DFT-r2SCAN predicts that B19 IrMo has a density of 16.24 g/cm³, an energy above competing phases of -69 meV/atom, a cohesive energy of 6.72 eV/atom and a states at Fermi level of 0.65 per eV per atom. DFT-PBEsol predicts that tetragonal Pt4SiH2 (P4/mmm, tetragonal) has a density of 14.34 g/cm³ and a states at Fermi level of 0.34 per eV per atom. r²SCAN+rVV10 predicts that Cs7RbTe2S10 (P1) has a density of 3.89 g/cm³, an energy above competing phases of -1 meV/atom and a cohesive energy of 3.13 eV/atom. r²SCAN+rVV10 predicts that monoclinic CaBaI4 (P2/c, monoclinic) has a density of 4.37 g/cm³, an energy above competing phases of 41 meV/atom and a cohesive energy of 3.64 eV/atom. DFT-r2SCAN predicts that monoclinic K3N2O4I (C2/m, monoclinic) has a density of 2.37 g/cm³, an energy above competing phases of 22 meV/atom and a cohesive energy of 3.57 eV/atom. DFT-PBEsol predicts that tetragonal NiKP3 (I-4m2, tetragonal) has a density of 3.30 g/cm³ and a states at Fermi level of 0.46 per eV per atom. DFT-r2SCAN gives trigonal TiHfO (P3m1, trigonal) a density of 9.75 g/cm³, an energy above competing phases of 123 meV/atom, a cohesive energy of 6.50 eV/atom and a states at Fermi level of 0.27 per eV per atom. DFT-r2SCAN predicts that monoclinic AuSr2O3 (C2/m, monoclinic) has a density of 7.17 g/cm³, an energy above competing phases of 67 meV/atom and a cohesive energy of 4.69 eV/atom. DFT-r2SCAN predicts that tetragonal Al2Th2B9 (I4/mmm, tetragonal) has a density of 6.64 g/cm³, an energy above competing phases of 62 meV/atom, a cohesive energy of 6.21 eV/atom and a states at Fermi level of 0.29 per eV per atom. DFT-r2SCAN gives trigonal HgCuLiS2 (P3m1, trigonal) a density of 6.10 g/cm³, an energy above competing phases of 48 meV/atom and a states at Fermi level of 0.02 per eV per atom. r²SCAN+rVV10 gives LiBaBi (P4/nmm) a density of 6.07 g/cm³ and a cohesive energy of 3.16 eV/atom. r²SCAN+rVV10 predicts that HgTe2O5 (P21) has a density of 7.09 g/cm³.